crystal & symmetry & case & method & remark & E − E(most stable terrace site) [eV] \\
\hline
Cu & #225 & atomic chlorine adsorbed on the (100) surface, unreconstructed vicinal (9 -1 1) surface, steps along [011], terrace width 11.4 Å, one Cl per 7.6 Å of step length, Cl at a step site, bound to 2 step-edge Cu & PBEsol & not checked against measurements & -0.12 \\